Simulation summary

Within hybrid DFT (HSE06), an O vacancy with added F near the interface of amorphous HfO2 on amorphous InGaZnO4 (5.7 Å into the amorphous HfO2 from interface 1) (remark: one site in one model; a lower structure may be missing; not checked against measurements) is found to have a fluorine binding energy with respect to interstitial F 5.5 Å into amorphous HfO<sub>2</sub> (positive = bound), Fermi level at the valence-band maximum of amorphous InGaZnO<sub>4</sub> of 1.18 eV and a fluorine binding energy with respect to interstitial F 5.5 Å into amorphous HfO<sub>2</sub> (positive = bound), Fermi level in the middle of the amorphous InGaZnO<sub>4</sub> band gap of 1.18 eV.